Calculated properties

We ran DFT (r2SCAN) on cubic beryllium telluride BeTe [#216] (sheared along [1-10] on (111), cell otherwise free to relax) and found that its linear-elastic shear modulus is 36 GPa.